FeB-type TiSi (Pnma), (010) surface, 5.5 Å film / PBEsol / density of electronic states g(E) within roughly 0.2 eV on either side of the Fermi level 0.617 states/eV per atom
Pb5Se3Te2 (C2/m), (100) surface, 12.7 Å film / vdW-DF / calculated energy gap 1.02 eV
cubic BiIn (F-43m), (110) surface plane, 11.9 Å thick / PBE / workfunction 4.07 eV
monoclinic Bi<sub>2</sub>S<sub>6</sub>SbY (Cm), 2D slab, N = 2 layers / HSE06@PBE / calculated minimum direct energy gap 1.690 eV
ordered Sn<sub>0.5</sub>Ge<sub>0.5</sub>O<sub>2</sub>, (100) surface slab, thickness ≈ 10 Å, indexed as {110} in the underlying tetragonal cell / LDA / electron affinity 7.45 eV
InGaSSe (R3m), sheet, 3 layers / r2SCAN+D3(BJ) / calculated minimum direct energy gap 1.211 eV
hexagonal RhTi (P-6m2), (11-20) surface plane, 10.0 Å thick / PET-MAD-S 1.6 (machine-learned potential) / E<sub>surf</sub> 2.15 J/m2
tetragonal CoFe<sub>2</sub>Ni (P4/mmm), (110) surface plane, 8.2 Å thick / LDA (remark: doubtful: it includes the strain energy of another functional's geometry) / E<sub>surf</sub> 2.69 J/m2